Calculated properties

- InGaZnO4 (amorphous, low density, 4.75 g/cm³), O atom (bonded to 2 Ga and 1 Zn; 2.99 Å from the defect) at an O vacancy (charge 0; the missing O was bonded to 1 In, 2 Ga and 1 Zn; nearest metals Ga at 1.6 Å, In at 2.1 Å, Ga at 2.2 Å, Zn at 2.5 Å and Ga at 2.9 Å): r²SCAN (remark: such values missed their lab check; a learned potential made the glass) oxygen-17 quadrupolar coupling C_Q 5.03 MHz, electric field gradient asymmetry parameter 0.83